First-principles data

| Crystal | Space group | Theory | Remark | Result |
|---|---|---|---|---|
| KNaTl2Br8 | I-4 | r2SCAN+rVV10 shifted to the HSE06 gap | - | refractive index at 589 nm (across c) 2.18; refractive index at 589 nm (along c) 2.08 |
| Mn2Co3Ge | Cmmm | DFT (r2SCAN) | - | net moment 1.6 μB per atom |
| KMnBr₅ | P1̄ | hybrid DFT (HSE06) | - | calculated least direct gap 1.36 eV |
| SrCrRhP2 | I-4m2 | DFT (r2SCAN) | - | plasma frequency 3.16 eV; rms Fermi velocity 4.59 ×10⁵ m/s; resistivity times mean free path 23.1 ×10⁻¹⁶ Ω m²; lowest plasma frequency 2.26 eV; highest plasma frequency 3.53 eV; resistivity times mean free path along best axis 19.1 ×10⁻¹⁶ Ω m² |
| orthorhombic silicon disulfide | - | r2SCAN+rVV10 | - | electron mass (along a) 0.72 m_e; electron mass (along b) 0.87 m_e; electron mass (along c) 1.3 m_e |
| Hf(P₂S₆)₂ | I4₁/a | r2SCAN shifted to the HSE06 gap | - | refractive index at long wavelengths 2.39; electronic permittivity 5.69; refractive index at 589 nm 2.53; birefringence at long wavelengths 0.247; birefringence at 589 nm 0.306; Abbe number 11 |
| Ba2GeS4 | Pnma | r2SCAN+rVV10 | - | band centre from the valence band top (filled shells, S 3p) -1.72 eV |
| La₅Ir₁₉P₁₂ | P6̄2m | DFT (r2SCAN) | metallic, and in good metals electrons carry most of the heat | bulk over shear modulus 2.78; longitudinal sound speed 4.83 km/s; transverse sound speed 2.38 km/s; mean sound speed 2.67 km/s; Debye temperature 317 K; minimum lattice thermal conductivity 0.85 W/(m K) |